Simulation summary

- wurtzite Al0.67Sc0.33N:Zn (18.8% of cation sites) with compensating N vacancies (6.25% of N sites), stress-free, one quasi-random Al23Sc16Zn9N45 cell, lowest unconstrained path found for polarization reversal in 48 formula units: r2SCAN+rVV10 volume per cation site at the transition state 23.05 Å^3, axial ratio c/a of the saddle-point configuration 1.330, calculated bandgap (at the transition state) 1.06 eV
- Al,Ta-codoped polar orthorhombic HfO2 (Pca2₁) with 12.5% Al and 12.5% Ta on the cation sites, stress-free, one quasi-random Hf24Al4Ta4O64 cell, lowest unconstrained path found for polarization reversal in 32 formula units: r2SCAN+rVV10 volume per cation site at the transition state 32.86 Å^3, calculated bandgap (at the transition state) 4.38 eV
- wurtzite-type Al0.67Sc0.33N with boron substituted on 16.7% of the cation sites, (0001) film at +1% biaxial strain, one quasi-random Al24Sc16B8N48 cell: r2SCAN+rVV10 cell volume per cation 22.01 Å^3, c/a lattice parameter ratio 1.480, mean wurtzite internal parameter u 0.4100, average biaxial film stress σ_f (compressive negative) 1.1 GPa
- wurtzite AlN with Sc on 41.7% of the cation sites, (0001) film at -2% biaxial strain, one quasi-random Al28Sc20N48 cell, uniform polarization reversal through the layered hexagonal structure: r2SCAN+rVV10 volume per cation site at the transition state 20.84 Å^3, axial ratio c/a of the saddle-point configuration 1.413, calculated bandgap (at the transition state) 1.58 eV
- polar o-Hf0.5Zr0.5O2 with 3.12% of the cations replaced by Mg and 1.56% of the O sites left vacant as compensation, (111) film at +3% biaxial strain, one quasi-random Zr16Hf15MgO63 cell, lowest unconstrained path found for polarization reversal in 32 formula units: r2SCAN+rVV10 volume per cation site at the transition state 34.51 Å^3, calculated bandgap (at the transition state) 4.12 eV
- wurtzite GaN with Ca on 12.5% of the cation sites and Si on 12.5% of the cation sites, stress-free, one quasi-random Ga36Ca6Si6N48 cell, uniform polarization reversal through the layered hexagonal structure: r2SCAN+rVV10 volume per cation site at the transition state 22.70 Å^3, axial ratio c/a of the saddle-point configuration 1.359, calculated bandgap (at the transition state) 1.61 eV
- wurtzite-structure AlN containing 4.17 at.% beryllium and 4.17 at.% hafnium relative to total cations, stress-free, one quasi-random Al44Be2Hf2N48 cell: r2SCAN+rVV10 cell volume per cation 20.88 Å^3, c/a lattice parameter ratio 1.594, mean wurtzite internal parameter u 0.3826
- non-polar orthorhombic (Pbcn) HfO2 with uncompensated vacancies on 3.12% of the O sites, stress-free, Hf32O62 cell: r2SCAN+rVV10 cell volume per cation 36.14 Å^3
- Pca2_1 HfO2:Zr (75% of cation sites) with the dopants placed in successive adjacent cation planes perpendicular to the polar phase's c axis, stress-free, Zr24Hf8O64 cell: r2SCAN+rVV10 cell volume per cation 33.69 Å^3, mean polar shift of the anions from ideal fluorite positions 0.287 Å
- zinc blende GaN with Mg on 4.17% of the cation sites and O on 4.17% of the anion sites, stress-free, one quasi-random Ga46Mg2N46O2 cell: r2SCAN+rVV10 cell volume per cation 22.72 Å^3
- monoclinic P21/c Hf0.5Zr0.5O2 with 6.25% cation-site Lu doping and 1.56% of O sites vacant for charge compensation, clamped to the polar phase's (001) plane at 0% biaxial strain, in its own lowest orientation, one quasi-random Hf15Zr15Lu2O63 cell: r2SCAN+rVV10 cell volume per cation 34.65 Å^3, average biaxial film stress σ_f (compressive negative) -0.8 GPa
- scandium-doped zinc blende AlN, 8.33 at.% on the cation sublattice, stress-free, one quasi-random Al44Sc4N48 cell: r2SCAN+rVV10 cell volume per cation 21.40 Å^3
- Mo-doped nonpolar orthorhombic ZrO2 (Pbcn) with 12.5% Mo and 6.25% compensating vacancies, both as fractions of the cation sites, stress-free, one quasi-random Zr26Mo4O64 cell: r2SCAN+rVV10 cell volume per cation 34.67 Å^3
- monoclinic P21/c ZrO2 with 6.25% cation-site Y doping and 1.56% of O sites vacant for charge compensation, clamped to the polar phase's (001) plane at +3% biaxial strain, in its own lowest orientation, one quasi-random Zr30Y2O63 cell: r2SCAN+rVV10 cell volume per cation 36.06 Å^3, average biaxial film stress σ_f (compressive negative) 3.7 GPa
- wurtzite-type ZnO with cadmium substituted on 41.7% of the cation sites, stress-free, one quasi-random Zn28Cd20O48 cell, lowest unconstrained path found for polarization reversal in 48 formula units: r2SCAN+rVV10 volume per cation site at the transition state 27.01 Å^3, axial ratio c/a of the saddle-point configuration 1.554, calculated bandgap (at the transition state) 0.59 eV
- Pca2_1 HfO2:Ce (6.25% of cation sites) with the dopants placed in successive adjacent cation planes perpendicular to the polar phase's c axis, stress-free, Hf30Ce2O64 cell: r2SCAN+rVV10 cell volume per cation 33.61 Å^3, mean polar shift of the anions from ideal fluorite positions 0.280 Å
- Pca2₁ HfO2, (001) film at +2% biaxial strain: r2SCAN+rVV10 cell volume per cation 34.05 Å^3, mean polar shift of the anions from ideal fluorite positions 0.265 Å, average biaxial film stress σ_f (compressive negative) 8.9 GPa
- wurtzite Ga0.75Sc0.25N with Y on 8.33% of the cation sites, stress-free, one quasi-random Ga32Sc12Y4N48 cell, uniform polarization reversal through the layered hexagonal structure: r2SCAN+rVV10 volume per cation site at the transition state 24.06 Å^3, axial ratio c/a of the saddle-point configuration 1.326, calculated bandgap (at the transition state) 1.83 eV
- layered hexagonal (held flat) GaN with Sc on 41.7% of the cation sites, with the dopants confined to every second basal plane, stress-free, Ga28Sc20N48 cell: r2SCAN+rVV10 cell volume per cation 23.83 Å^3, c/a lattice parameter ratio 1.278
- tetragonal (P42/nmc) Hf0.5Zr0.5O2 doped with 6.25 at.% Ti (cation basis), clamped to the polar phase's (001) plane at -1% biaxial strain, in its own lowest orientation, one quasi-random Hf15Zr15Ti2O64 cell: r2SCAN+rVV10 cell volume per cation 32.80 Å^3, average biaxial film stress σ_f (compressive negative) -5.1 GPa
- wurtzite GaN with Be on 8.33% of the cation sites and Si on 8.33% of the cation sites, stress-free, one quasi-random Ga40Be4Si4N48 cell: r2SCAN+rVV10 cell volume per cation 21.61 Å^3, c/a lattice parameter ratio 1.629, mean wurtzite internal parameter u 0.3773
- gadolinium-doped zinc blende Al0.75Sc0.25N, 16.7 at.% on the cation sublattice, stress-free, one quasi-random Al28Sc12Gd8N48 cell: r2SCAN+rVV10 cell volume per cation 24.99 Å^3
- polar o-ZrO2 with 3.12% of the cations replaced by Mg and 1.56% of the O sites left vacant as compensation, clamped to the polar phase's (001) plane at -1% biaxial strain, in its own lowest orientation, one quasi-random Zr31MgO63 cell: r2SCAN+rVV10 cell volume per cation 33.43 Å^3, average biaxial film stress σ_f (compressive negative) -4.6 GPa
- layered hexagonal phase of GaN with a gadolinium cation fraction of 16.7%, constrained to stay flat, clamped to the wurtzite phase's (0001) plane at -2% biaxial strain, one quasi-random Ga40Gd8N48 cell: r2SCAN+rVV10 cell volume per cation 25.95 Å^3, c/a lattice parameter ratio 1.788, average biaxial film stress σ_f (compressive negative) -12.8 GPa